Computed values

When the zinc nickel oxide ZnNi3O4 [Pm-3n] is calculated with OFR2, the average volume per atom is 9.2 Å^3/atom.